First-principles data

Si, vacancy-Ge pair (VSi–GeSi), net spin 0 μB at charge 0 and 1 μB at charge -1, in a metastable form at charge -1 by HSE06 (remark: the spin is unsure; from an extrapolated curve; such barriers missed their lab check, and real ones can be far lower) → classical capture barrier from the configuration-coordinate curves (electron capture at charge 0) 0.05 eV, classical capture barrier from the configuration-coordinate curves (hole capture at charge -1) 0.73 eV
elementary step Al(N(CH3)2)2Br* → Al(N(CH3)2)2* + Br* over the Al–Sc-terminated (111) surface of Al3Sc by r²SCAN+rVV10//rev-vdW-DF2 (remark: this method puts whole depositions too far uphill) → reaction energy (each species adsorbed separately) -0.01 eV